Formula & Symmetry & Case & Theory & Quadrupole coupling eQVzz/h of ⁶⁷Zn [MHz] & Net spin on the atom (in its Voronoi cell) [electrons] \\
\hline
InGaZnO4 & P2/m & F on O's site next to N on O's site, Ga and Zn ordered in rows, charge +1, spin 1/2, on the O site with 2 Ga and 2 Zn at a mean 2.03 Å and the O site with 3 In and 1 Zn at a mean 2.12 Å, about Cs symmetry, nucleus: Zn with 3 O at 1.94 to 2.15 Å, 1 N at 1.95 Å and 1 F at 2.20 Å, 1.95 Å from the atom with the most spin & DD-PBE0 on HSE06 geometries & 29.2 & 0.005 \\